Calculations on the (010) face of orthorhombic Cd<sub>2</sub>MgSe<sub>3</sub> in #44 with the study of adsorption in HSE06 (starting from r²SCAN+rVV10's structures) (remark: at this coverage) yield an E<sub>ad</sub> of H using HSE06 of 1.60 eV.

Calculations on the (001) face of monoclinic Pd<sub>3</sub>Ba<sub>4</sub> in #12 with the study of adsorption in HSE06 (starting from r²SCAN's structures) yield an E<sub>ad</sub> of H using HSE06 of -0.70 eV.

With the study of adsorption in HSE06 (starting from r²SCAN's structures), we obtain for the (131) face of monoclinic Hf<sub>6</sub>N<sub>5</sub> in #12 an E<sub>ad</sub> of H using HSE06 of -0.299 eV.

Calculations on the (001) face of monoclinic Zr<sub>3</sub>S<sub>4</sub> in #12 with the study of adsorption in HSE06 (starting from r²SCAN's structures) yield an E<sub>ad</sub> of H using HSE06 of 0.38 eV.

With the study of adsorption in HSE06 (starting from r²SCAN+rVV10's structures), we obtain for the (0001) surface of Zr3Te2S4 in P-3m1 (slab: large) an E<sub>ad</sub> of H using HSE06 of 0.98 eV.

Calculations on the (0001) surface of KCu4As2 in R-3m with the study of adsorption in HSE06 (starting from r²SCAN's structures) yield an E<sub>ad</sub> of H using HSE06 of 0.59 eV, an energy of adsorption of CO from the Heyd–Scuseria–Ernzerhof (HSE06) functional of -0.18 eV and a HSE06-calculated ΔE_H* − ΔE_CO* of 0.77 eV.

With the study of adsorption in HSE06 (starting from r²SCAN's structures), we obtain for the (110) face of defect chalcopyrite In<sub>2</sub>HgTe<sub>4</sub> (remark: at this coverage) an E<sub>ad</sub> of H using HSE06 of 0.78 eV.

With the study of adsorption in HSE06 (starting from r²SCAN's structures), we obtain for the (111) face of orthorhombic GaNbGe in #43 an E<sub>ad</sub> of H using HSE06 of -0.45 eV, an E<sub>ad</sub> of N using HSE06 of -0.97 eV and a HSE06 adsorption energy of H relative to that of N of 0.52 eV.

With the study of adsorption in HSE06 (starting from r²SCAN+rVV10's structures), we obtain for the (100) face of tetragonal hafnium silicate (HfSiO<sub>4</sub>) in #141 an E<sub>ad</sub> of H using HSE06 of 1.73 eV.

With the study of adsorption in HSE06 (starting from r²SCAN's structures), we obtain for the (10-14) face of rhombohedral HfLaN<sub>2</sub> in #166 an E<sub>ad</sub> of H using HSE06 of -0.327 eV.

Calculations on the (001) face of tetragonal MoNb<sub>4</sub>C<sub>4</sub> in #87 with the study of adsorption in HSE06 (starting from r²SCAN's structures) yield an E<sub>ad</sub> of H using HSE06 of -0.70 eV, an E<sub>ad</sub> of N using HSE06 of -1.65 eV and a HSE06 adsorption energy of H relative to that of N of 0.947 eV.

With the study of adsorption in HSE06 (starting from r²SCAN's structures), we obtain for the (111) face of orthorhombic V<sub>2</sub>B<sub>3</sub> in #63 an E<sub>ad</sub> of H using HSE06 of -0.926 eV.

With the study of adsorption in HSE06 (starting from r²SCAN+rVV10's structures), we obtain for the (100) face of monoclinic CdAg<sub>2</sub>GeTe<sub>2</sub>Se<sub>2</sub> in #5 an E<sub>ad</sub> of H using HSE06 of 1.18 eV.

With the study of adsorption in HSE06 (starting from r²SCAN+rVV10's structures), we obtain for the (110) face of chalcopyrite SnMgAs<sub>2</sub> an E<sub>ad</sub> of H using HSE06 of -0.07 eV.

Calculations on the (010) face of monoclinic SnCdAg<sub>2</sub>Se<sub>3</sub>S in #8 with the study of adsorption in HSE06 (starting from r²SCAN+rVV10's structures) (remark: at this coverage) yield an E<sub>ad</sub> of H using HSE06 of 0.70 eV.

Calculations on the (10-17) face of rhombohedral Hf<sub>4</sub>BN<sub>2</sub> in #166 with the study of adsorption in HSE06 (starting from r²SCAN's structures) yield an E<sub>ad</sub> of H using HSE06 of -1.63 eV.

With the study of adsorption in HSE06 (starting from r²SCAN's structures), we obtain for the (10-10) face of zinc oxide (ZnO) (remark: at this coverage) an E<sub>ad</sub> of H using HSE06 of 0.32 eV.

Calculations on the (100) face of tetragonal Hf<sub>3</sub>LiN<sub>4</sub> in #139 with the study of adsorption in HSE06 (starting from r²SCAN's structures) yield an E<sub>ad</sub> of H using HSE06 of -0.032 eV.

With the study of adsorption in HSE06 (starting from r²SCAN's structures), we obtain for the (111) surface of ZrZnGe2 in P4/mmm an E<sub>ad</sub> of H using HSE06 of 0.253 eV.

Calculations on the (001) face of tetragonal Ir<sub>2</sub>Ti<sub>2</sub>Y in #139 with the study of adsorption in HSE06 (starting from r²SCAN's structures) (remark: on one of two sides that nearly tie) yield an E<sub>ad</sub> of H using HSE06 of -0.661 eV.

With the study of adsorption in HSE06 (starting from r²SCAN's structures), we obtain for the (201) surface of LiNd2Si2 in P4/mbm an E<sub>ad</sub> of H using HSE06 of -0.696 eV, an energy of adsorption of CO from the Heyd–Scuseria–Ernzerhof (HSE06) functional of -1.41 eV and a HSE06-calculated ΔE_H* − ΔE_CO* of 0.71 eV.

Calculations on the (130) face of orthorhombic GaV<sub>3</sub>C in #63 with the study of adsorption in HSE06 (starting from r²SCAN's structures) yield an E<sub>ad</sub> of H using HSE06 of -1.18 eV, an E<sub>ad</sub> of Cl using HSE06 of -2.11 eV and a HSE06 adsorption energy of H relative to that of Cl of 0.93 eV.

Calculations on the (001) face of orthorhombic NiTaSi in #62 with the study of adsorption in HSE06 (starting from r²SCAN's structures) yield an E<sub>ad</sub> of H using HSE06 of -1.142 eV.

Calculations on the (101) surface of Cd2GeSe4 in I-42m with the study of adsorption in HSE06 (starting from r²SCAN's structures) yield an E<sub>ad</sub> of H using HSE06 of 0.99 eV.